Calculated properties

| compound | space group | system | functional | remark | formation enthalpy [eV atom⁻¹] | lab value |
|---|---|---|---|---|---|---|
| TaPt2S3Se3 | Cm | sheet, 1 layer | DFT (LDA) | doubtful: it includes the strain energy of another functional's geometry | -0.51 | - |
| CuZnOS | P3m1 | - | DFT-r2SCAN | doubtful: it includes the strain energy of another functional's geometry | -0.84 | - |
| TlSe-type indium monotelluride | - | - | DFT-HSE06 | - | -0.38 | formation enthalpy = -17.2 kcal/mol, or -0.373 eV/atom (298 K) |
| orthorhombic CuGeNO | Pmc2_1 | - | SOGGA | doubtful: it includes the strain energy of another functional's geometry | -0.59 | - |
| orthorhombic Ga5NAs4 | Imm2 | - | DFT-r2SCAN | - | -0.35 | - |
| rhombohedral AgCu | R-3m | - | DFT-PBEsol | - | 0.12 | - |
| monoclinic CuGe2As3 | Cc | - | r2SCAN+D3(BJ)-ATM+SOC | doubtful: it includes the strain energy of another functional's geometry | -0.06 | - |
| monoclinic ordered MoS1.2Se0.8 | Cm | - | rVV10 | - | -0.82 | - |
| AlIn3Ga2Te6 | Cm | - | DFT-r2SCAN | - | -0.31 | - |
| HgZn3SeTe3 | R3m | - | DFT-PBEsol | - | -0.36 | - |
| tetragonal ordered AlP0.5Sb0.5 | I-42d | - | BEEF-vdW | doubtful: it includes the strain energy of another functional's geometry | -0.36 | - |
| orthorhombic SrPd2As2P2 | Immm | - | OFR2 | - | -0.52 | - |
| Ru2Ni3Si5 | Cmmm | - | DFT-PBEsol | - | -0.49 | - |
| tetragonal MgAgCu2 | I4/mmm | - | DFT-r2SCAN | - | -0.01 | - |
| tetragonal Zr4Ag | I4/m | - | DFT-PBEsol | - | -0.02 | - |
| triclinic ordered GaAlTe1.5Se1.5 | P1 | - | PET-OMat-S (machine-learned potential) | - | -0.52 | - |
| trigonal CaLaPd2As2 | P-3m1 | - | vdW-DF3-opt1 | doubtful: it includes the strain energy of another functional's geometry | -1.13 | - |
| LaRuNiAs2 | P4/nmm | - | DFT-r2SCAN | - | -0.92 | - |
| orthorhombic V2Fe3Pt3 | C222 | - | DFT-PBEsol | doubtful | -0.36 | - |
| monoclinic Sc5Co | C2/m | - | WC | doubtful: it includes the strain energy of another functional's geometry | -0.10 | - |
| monoclinic ordered Sn0.375Ge0.625Se | Cm | - | rev-vdW-DF2 | - | -0.33 | - |
| monoclinic CuBi3O6 | P2/m | - | r2SCAN+D4 | - | -1.13 | - |
| monoclinic ruthenium dioxide (RuO2) | C2/m | - | DFT-PBEsol | - | -1.03 | RuO2 (P42/mnm): formation enthalpy = -72.8 kcal/mol (298 K) |
| monoclinic CaMnCl4 | P2/m | two-dimensional (2D) nanosheet, layer number N = 1 | DFT-r2SCAN | doubtful: it includes the strain energy of another functional's geometry | -2.15 | - |